First-principles data

reaction Rh(C2H4)2(acac)* → Rh(C2H4)2* + acac* on Rh(111) precovered with 6.4 CH3 per nm², 1.57 nm² cell, acac: acetylacetonate
functional: harmonic transition-state theory on r²SCAN+rVV10//rev-vdW-DF2
remark: the same calculation in rev-vdW-DF2 missed its lab check on clean surfaces' barriers; the barrier may be too high, as the path starts above the reactants' lowest state; the saddle is mainly another motion than the bond's breaking; the slab's lower magnetic state isn't used; may be too fast, as any rise to the separated fragments isn't counted
log10 of the forward rate constant in s⁻¹ (200 °C): -4.2
log10 of the forward rate constant in s⁻¹ (300 °C): -1.7
log10 of the forward rate constant in s⁻¹ (400 °C): 0.0
log10 of the reaction probability per collision from the gas (300 °C, if the layer doesn't block it): -11.2

reaction Ru(C6H6)(chd)* → Ru(cyclo[CH2CHCHCHCHCH])(C6H6)* + H* on Ru(10-15) precovered with 5.9 CO per nm², 1.69 nm² cell, chd: 1,3-cyclohexadiene
functional: harmonic transition-state theory on RPBE//rev-vdW-DF2
remark: an adsorbate's ring lies on the surface, and has nearly left its metal; may be too fast, as any rise to the separated fragments isn't counted
log10 of the forward rate constant in s⁻¹ (200 °C): 3.2
log10 of the forward rate constant in s⁻¹ (300 °C): 4.9
log10 of the forward rate constant in s⁻¹ (400 °C): 6.1

CHCHCCCHCHC(a) → CCHCHCC(a) + C2H2(a) on the iridium (100) surface
functional: harmonic transition-state theory on RPBE//rev-vdW-DF2
log10 of the forward rate constant in s⁻¹ (200 °C): -0.9
log10 of the forward rate constant in s⁻¹ (300 °C): 1.6
log10 of the forward rate constant in s⁻¹ (400 °C): 3.3
log10 of the backward rate constant in s⁻¹ (300 °C, per site at unit coverages): 0.0